When the gas-phase reaction IrF3 + SiH4 → IrHF2 + SiH3F is calculated with CCSD(T)//PBE0-D3(BJ) (remark: not checked against measurements; the program warned about an electronic state), the enthalpy of reaction at 298 K is -232.6 kJ mol⁻¹.
We ran ωB97M(2)//PBE0-D3(BJ) on the gas-phase reaction AlH3(N(CH3)3) → AlH3 + N(CH3)3 (remark: the same calculation in ωB97M-V missed its lab check) and found that its enthalpy of reaction at 298 K is 137.0 kJ mol⁻¹.
When the gas-phase reaction Nb(NtBu)(OtBu)3 → Nb(NtBu)(OH)(OtBu)2 + Me2C=CH2 is calculated with ωB97M-V//PBE0-D3(BJ) (remark: not checked against measurements), the enthalpy of reaction at 298 K is 78.2 kJ mol⁻¹, the Gibbs free energy change of the reaction at 298 K and 1 bar is 18 kJ mol⁻¹, the Gibbs free energy change of the reaction at 500 K and 1 bar is -26 kJ mol⁻¹ and the Gibbs free energy change of the reaction at 700 K and 1 bar is -70 kJ mol⁻¹.
We ran r²SCAN-D4//ωB97X-D3(BJ) on the gas-phase ligand exchange NbH3Cp2 + Al(CH3)3 → NbH2(CH3)Cp2 + AlH(CH3)2 (remark: not checked against measurements) and found that its ΔH<sub>rxn</sub> at 298 K is 76.1 kJ mol⁻¹.
When the gas-phase reaction Al(CH3)3 + SiF(OH)(OSiH3)2 → Al(OSiF(OSiH3)2)(CH3)2 + CH4 (second reactant: a molecular model of a silanol beside a fluoride; surface modeled: silica) is calculated with ωB97M-V//ωB97X-D3(BJ) (remark: not checked against measurements; the new group bends back onto the metal, which a surface may not allow), the ΔH<sub>rxn</sub> at 298 K is -179.4 kJ mol⁻¹, the ΔG<sub>rxn</sub> (100 °C, 1 bar) is -155.0 kJ mol⁻¹, the ΔG<sub>rxn</sub> (200 °C, 1 bar) is -148.7 kJ mol⁻¹, the ΔG<sub>rxn</sub> (300 °C, 1 bar) is -142.4 kJ mol⁻¹ and the ΔG<sub>rxn</sub> (400 °C, 1 bar) is -136.0 kJ mol⁻¹.
When the gas-phase reaction ZnH(NHtBu) → Zn + tBuNH2 is calculated with ωB97M(2)//PBE0-D3(BJ) (remark: not checked against measurements), the enthalpy of reaction at 298 K is 9.4 kJ mol⁻¹.
When the gas-phase reaction Si(iBu)(NMe2)3 → SiH(NMe2)3 + Me2C=CH2 is calculated with CCSD(T)//PBE0-D3(BJ) (remark: not checked against measurements), the enthalpy of reaction at 298 K is 105.8 kJ mol⁻¹.
We ran PBE0-D3(BJ)//ωB97X-D3(BJ) on the gas-phase abstraction reaction of H atoms with AlH(CH<sub>3</sub>)<sub>2</sub> to give AlH(CH<sub>2</sub>)(CH<sub>3</sub>) and H<sub>2</sub> and found that its ΔH<sub>rxn</sub> at 298 K is -16.1 kJ mol⁻¹.